DFT results

According to r2SCAN+rVV10 with HSE06 band edges, Ag$_\text{i}$ in rhombohedral Sb$_{2}$Te$_{3}$ (remark: a lower state may be missing; this method missed its lab check) has a highest stable charge of 1 e and a lowest stable charge of 0.00 e.